RPA@r2SCAN run on monoclinic Sr2PdPtH8 [No. 12] finished: SrPtH4–SrPdH4 mixing energy (Immm endmembers as reference) = 1.797 meV atom⁻¹